PBE+D3(BJ) run on FeSbS4 (No. 8), under +4.5% shear between [010] and [001] finished: net magnetization = 0.00 μB per atom
LDA+U run on Cd4SSe3 (No. 160) finished: calculated band gap E_g = 0.44 eV
DFT (PBEsol) run on Mg2HgZnS4 (No. 99) finished: density of states N(E) averaged over approximately E_F ± 0.2 eV = 0.085 states/eV per atom
DFT (PBE) run on Sr2Zr2Sb3Cl3 (No. 38), at the lattice parameters of Sr2Zr2As3Cl3 finished: mean nearest-neighbour distance = 2.786 angstrom, average distance from the Sb site to its first coordination shell = 2.784 angstrom